Computed values

## amorphous multicomponent oxide with In, Ga and Zn cations in a mole ratio of 5:1:6, Zn atom (bonded to 3 O and 1 H; to 4 O without the defect; 1.71 Å from the defect) at an O vacancy holding one H (charge -1; as H on metal; the missing O was bonded to 1 In, 1 Ga and 2 Zn; nearest metals Ga at 1.5 Å, Zn at 1.9 Å, In at 2.0 Å, Zn at 2.7 Å and Zn at 2.8 Å)
r2SCAN meta-GGA results
remark: such values missed their lab check; a learned potential made the glass; it may ionize in a larger cell; metals trap two of the electrons, and in HSE06 such forms are almost never as stable as charge +1
quadrupole coupling C_Q of ⁶⁷Zn: 40.1 MHz
field-gradient asymmetry η: 0.34

## amorphous multicomponent oxide with In, Ga and Zn cations in a mole ratio of 1:1:2, Zn atom (bonded to 4 O; 3.90 Å from the defect) at an O vacancy with one H 3.1 Å away (charge -1; as H on metal; the missing O was bonded to 1 In, 1 Ga and 2 Zn; the metals nearest to the vacant site are In at 1.7 Å, In at 2.1 Å, Zn at 2.2 Å, Ga at 2.7 Å and Zn at 3.2 Å)
HSE06 on r²SCAN geometries results
remark: such values missed their lab check; a learned potential made the glass; metals trap two of the electrons, and in HSE06 such forms are almost never as stable as charge +1; includes a lasting rearrangement of the glass
quadrupole coupling C_Q of ⁶⁷Zn: 15.1 MHz